First-principles data

compound	case	method	remark	energy relative to the average O site, charge +1 [eV]
interstitial H in amorphous In2O3 (in cells of 150 atoms)	mean over O sites bonded to 3 In	r²SCAN	a learned potential made the glass; not checked against measurements	-0.29